First-principles data

- Pd5Hg [C2/m], (001) slab, slab: large: RPBE (remark: relaxed again to a volume 12% larger than its try's) energy of hydrogen adsorption with the revised Perdew–Burke–Ernzerhof (RPBE) functional -0.11 eV, energy of sulfur adsorption with the revised Perdew–Burke–Ernzerhof (RPBE) functional -0.31 eV, RPBE adsorption energy of H relative to that of S 0.20 eV
- C49 ZrSi2, (021) slab: RPBE energy of hydrogen adsorption with the revised Perdew–Burke–Ernzerhof (RPBE) functional -0.45 eV
- Mn5GeB2 [I4/mcm], (001) slab: RPBE energy of hydrogen adsorption with the revised Perdew–Burke–Ernzerhof (RPBE) functional -0.41 eV, energy of nitrogen adsorption with the revised Perdew–Burke–Ernzerhof (RPBE) functional -1.38 eV, RPBE adsorption energy of H relative to that of N 0.98 eV
- Ta7WSi16 [P3121], (11-21) surface: RPBE energy of hydrogen adsorption with the revised Perdew–Burke–Ernzerhof (RPBE) functional -0.24 eV, energy of nitrogen adsorption with the revised Perdew–Burke–Ernzerhof (RPBE) functional -1.14 eV, RPBE adsorption energy of H relative to that of N 0.91 eV